Calculations on amorphous iron-zirconium-nickel-boron (62 at.% Fe, 19 at.% Zr, 14 at.% Ni and 5 at.% B) with r2SCAN (remark: a learned potential made the glass) yield a ρ of 7.481 g/cc, an average coordination number Z of 12.2, an avg. bond length of 2.668 angstrom and a formation energy of 0.00939 eV per atom.
Calculations on amorphous Si84Al16 oxynitride with 60% N with r²SCAN+rVV10 (remark: a learned potential made the glass) yield a ρ of 2.905 g/cc, an elastic modulus (E) of 186 GPa, a mean number of nearest neighbours around a cation of 4.05, an avg. bond length of 1.729 angstrom and a formation energy of -1.77 eV per atom.
With r²SCAN+rVV10, we obtain for amorphous Hf76Y18La6 oxynitride with 24% N (remark: a learned potential made the glass) a ρ of 8.586 g/cc, an elastic modulus (E) of 135 GPa, a mean number of nearest neighbours around a cation of 6.06, an avg. bond length of 2.183 angstrom and a formation energy of -3.23 eV per atom.
With r²SCAN+rVV10, we obtain for non-crystalline Si₂₆.₂P₆.₁O₆₇.₇ (remark: a learned potential made the glass) a ρ of 2.301 g/cc, an elastic modulus (E) of 62.7 GPa, a mean number of nearest neighbours around a cation of 4.03, an avg. bond length of 1.610 angstrom and a formation energy of -2.81 eV per atom.
With r²SCAN+rVV10, we obtain for amorphous Sc36Al35Hf29 oxide (remark: a learned potential made the glass) a ρ of 5.529 g/cc, an elastic modulus (E) of 142 GPa, a mean number of nearest neighbours around a cation of 5.65, an avg. bond length of 2.026 angstrom and a formation energy of -3.58 eV per atom.
Calculations on non-crystalline antimony-tellurium (23 at.% Sb and 77 at.% Te) with r²SCAN+rVV10 (remark: a learned potential made the glass) yield a ρ of 5.877 g/cc, an elastic modulus (E) of 21.3 GPa, an average coordination number Z of 2.55, an avg. bond length of 2.906 angstrom and a formation energy of 0.0444 eV per atom.
With r²SCAN+rVV10, we obtain for amorphous Hf41Zr30Ba17Al12 oxynitride with 25% N (remark: a learned potential made the glass) a ρ of 6.953 g/cc, an elastic modulus (E) of 117 GPa, a mean number of nearest neighbours around a cation of 6.00, an avg. bond length of 2.254 angstrom and a formation energy of -3.05 eV per atom.
With r²SCAN+rVV10, we obtain for amorphous Zn48Ga35Sn17 oxide (remark: a learned potential made the glass) a ρ of 5.660 g/cc, an elastic modulus (E) of 104 GPa, a mean number of nearest neighbours around a cation of 4.64, an avg. bond length of 1.968 angstrom and a formation energy of -1.77 eV per atom.
With r2SCAN, we obtain for amorphous zirconium-titanium-silicon (79 at.% Zr, 13 at.% Ti and 8 at.% Si) (remark: a learned potential made the glass) a ρ of 6.153 g/cc, an average coordination number Z of 12.1, an avg. bond length of 3.131 angstrom and a formation energy of -0.0405 eV per atom.
Calculations on amorphous cobalt-tantalum-silicon (67 at.% Co, 18 at.% Ta and 15 at.% Si) with r2SCAN (remark: a learned potential made the glass) yield a ρ of 10.50 g/cc, an average coordination number Z of 12.4, an avg. bond length of 2.584 angstrom and a formation energy of -0.0994 eV per atom.
With r²SCAN+rVV10, we obtain for amorphous Si74P26 oxide (remark: a learned potential made the glass) a ρ of 2.303 g/cc, an elastic modulus (E) of 61.8 GPa, a mean number of nearest neighbours around a cation of 4.03, an avg. bond length of 1.602 angstrom and a formation energy of -2.76 eV per atom.
Calculations on non-crystalline arsenic-antimony-tellurium-selenium (15 at.% As, 10 at.% Sb, 42 at.% Te and 33 at.% Se) with r²SCAN+rVV10 (remark: a learned potential made the glass) yield a ρ of 5.266 g/cc, an elastic modulus (E) of 19.1 GPa, an average coordination number Z of 2.35, an avg. bond length of 2.649 angstrom and a formation energy of 0.0138 eV per atom.
Calculations on non-crystalline Si₃₁.₂Y₇Al₂.₉O₂₂.₄N₃₆.₅ with r²SCAN+rVV10 (remark: a learned potential made the glass) yield a ρ of 3.452 g/cc, an elastic modulus (E) of 176 GPa, a mean number of nearest neighbours around a cation of 4.43, an avg. bond length of 1.887 angstrom and a formation energy of -1.93 eV per atom.
Calculations on non-crystalline germanium-antimony-sulfur (8 at.% Ge, 56 at.% Sb and 36 at.% S) with r²SCAN+rVV10 (remark: a learned potential made the glass) yield a ρ of 4.907 g/cc, an elastic modulus (E) of 28.2 GPa, an average coordination number Z of 2.77, an avg. bond length of 2.642 angstrom and a formation energy of -0.0598 eV per atom.
With r²SCAN+rVV10, we obtain for non-crystalline germanium-tellurium-selenium (20 at.% Ge, 45 at.% Te and 35 at.% Se) (remark: a learned potential made the glass) a ρ of 4.938 g/cc, an elastic modulus (E) of 17.6 GPa, an average coordination number Z of 2.47, an avg. bond length of 2.555 angstrom and a formation energy of -0.0429 eV per atom.
Calculations on amorphous Ni59N31W10 with r2SCAN (remark: a learned potential made the glass) yield a ρ of 8.694 g/cc, an average coordination number Z of 8.96, an avg. bond length of 2.373 angstrom and a formation energy of 0.0855 eV per atom.
Calculations on non-crystalline Ta₂₀.₄Hf₉.₆O₇₀.₁ with r²SCAN+rVV10 (remark: a learned potential made the glass) yield a ρ of 7.803 g/cc, an elastic modulus (E) of 96.4 GPa, a mean number of nearest neighbours around a cation of 5.86, an avg. bond length of 2.011 angstrom and a formation energy of -3.21 eV per atom.
With r2SCAN, we obtain for amorphous iron-nickel-phosphorus (64 at.% Fe, 24 at.% Ni and 12 at.% P) (remark: a learned potential made the glass) a ρ of 7.611 g/cc, an average coordination number Z of 12.3, an avg. bond length of 2.543 angstrom and a formation energy of -0.0569 eV per atom.
Calculations on non-crystalline ITO (In:Sn = 65:35) with r²SCAN+rVV10 (remark: a learned potential made the glass) yield a ρ of 6.733 g/cc, an elastic modulus (E) of 111 GPa, a mean number of nearest neighbours around a cation of 5.69, an avg. bond length of 2.120 angstrom and a formation energy of -1.77 eV per atom.
With r²SCAN+rVV10, we obtain for non-crystalline Al₂₄.₇Si₇.₉Ti₄.₉O₆₂.₅ (remark: a learned potential made the glass) a ρ of 3.142 g/cc, an elastic modulus (E) of 134 GPa, a mean number of nearest neighbours around a cation of 4.64, an avg. bond length of 1.803 angstrom and a formation energy of -3.16 eV per atom.
Calculations on amorphous Sn57Zn36Ga7 oxide with r²SCAN+rVV10 (remark: a learned potential made the glass) yield a ρ of 6.287 g/cc, an elastic modulus (E) of 124 GPa, a mean number of nearest neighbours around a cation of 5.29, an avg. bond length of 2.036 angstrom and a formation energy of -1.73 eV per atom.
Calculations on non-crystalline antimony-tellurium-selenium (33 at.% Sb, 25 at.% Te and 42 at.% Se) with r²SCAN+rVV10 (remark: a learned potential made the glass) yield a ρ of 5.452 g/cc, an elastic modulus (E) of 21.0 GPa, an avg. bond length of 2.720 angstrom and a formation energy of -0.101 eV per atom.
With r²SCAN+rVV10, we obtain for melt-quenched amorphous hafnium silicon oxynitride (Si/(Hf+Si) = 0.25, N/(N+O) = 0.5) (remark: a learned potential made the glass) a ρ of 8.414 g/cc, an elastic modulus (E) of 153 GPa, a mean number of nearest neighbours around a cation of 5.45, an avg. bond length of 2.056 angstrom and a formation energy of -2.50 eV per atom.
With r²SCAN+rVV10, we obtain for non-crystalline Hf₁₃Al₈.₄Ta₇.₇Zr₄.₃O₆₆.₆ (remark: a learned potential made the glass) a ρ of 7.431 g/cc, an elastic modulus (E) of 134 GPa, a mean number of nearest neighbours around a cation of 5.88, an avg. bond length of 2.021 angstrom and a formation energy of -3.43 eV per atom.